Computed values

With HSE06, we obtain for Rb₂Pd(CN)₄ [#2] a magnetic moment of 0.0 μ_B/atom.
Calculations on YNi₃B₂ [#191] with r²SCAN+rVV10 yield an average volume per atom of 11 Å³ per atom.
Calculations on Ba₂OTe [#129] with r²SCAN with independent particles and HSE06's gap, where absorption reaches 1 per μm yield a photon energy at which the absorption coefficient reaches 1 μm⁻¹ of 2.87 eV.
Calculations on Ti₃CN₂ [#194] with r2SCAN yield an E_f of -1.6 eV per atom.
With r2SCAN, we obtain for rubidium perrhenate [#88] an ε∞ (r2SCAN) of 2.57.
Calculations on CdZnCl₄ [#82] with r2SCAN yield a highest Γ-point phonon frequency without LO–TO splitting of 292 cm⁻¹, a Raman shift of the strongest line from 120 to 400 cm⁻¹ of 214 cm⁻¹, an absolute Raman efficiency of the dominant line in the 120–400 cm⁻¹ window of 163.7 10⁻⁹ per cm and steradian, a total Raman scattering efficiency in the 120–400 cm⁻¹ range (excluding LO modes) of 178.4 10⁻⁹ per cm and steradian and an area of the dominant Raman band in the 120–400 cm⁻¹ window normalised to the whole-spectrum area of 44 %.
With r2SCAN, we obtain for Rb₂Al₂As₂O₇ [#164] a density of 3.61 g/cm3, an energy above the convex hull of competing phases of -34 meV per atom and a cohesive energy per atom of 4.96 eV per atom.
With r²SCAN+rVV10, we obtain for Zr₂NBr₂ [#164] a magnetic moment of 0.0 μ_B/atom.
With r²SCAN+rVV10, we obtain for AuPbBi [#107] a magnetic moment of 0.0 μ_B/atom.
With r2SCAN, we obtain for RaPb₂Cl₆ [#164] an electronic dielectric constant of 3.71.
Calculations on LiPt₄Ga₈ [#221] with r2SCAN yield a magnetic moment of 0.0 μ_B/atom.
With r2SCAN, we obtain for HoNiB₄ [#139] a ρ(300 K) for 8 nm × 8 nm wire from r2SCAN of 52.9 micro-ohm cm.